First-principles data

Crystal & Space group & System & Method & Remark & Result & lab value \\
\hline
Cd4ZnS4Se & Imm2, #44 & Hg_Cd (site 4 of 4), 1 in every 12 substituted & HSE06 & - & calculated largest E_g near the Fermi energy 1.849 eV; calculated E_LUMO − E_HOMO 1.849 eV & - \\
In3Al2As4Sb & Imm2 & - & HSE06 & - & volume per atom 27.3 Å³/atom & - \\
Cd2Zn2STe3 & Pm, #6 & In_Zn (next to 4 Te), 1 in every 8 substituted & r2SCAN & doubtful & ΔE_sub 1.08 eV & - \\
Mg2Cr2O7 & C2/m & - & r2SCAN+rVV10 & - & ΔE_f -2.37 eV/atom & - \\
Ta2O5 & Cmmm, #65 & H_O (site 3 of 3), 10% H substitution & HSEsol & - & calculated largest E_g near the Fermi energy 3.407 eV; calculated E_LUMO − E_HOMO 0.065 eV; total spin moment per cell 1 Bohr magnetons; largest local magnetic moment (spin contribution) 0.175 Bohr magnetons & undoped Ta2O5 (phase not stated): band gap = 4.2 eV (300 K) \\
Nb2B3(001) surface & Cmcm, #63 & 4.7 Å thin film & HSE06 & - & calculated band-gap energy 0.00 eV & - \\
CoPt8 & I4/mmm & (100) surface, 16.5 Å film & EAM (force field) & - & E_surf 2.54 J/m2 & - \\
FrLuS2 & R-3m & (11-20) surface, 7.9 Å film & r2SCAN & - & electron affinity 1.56 eV & - \\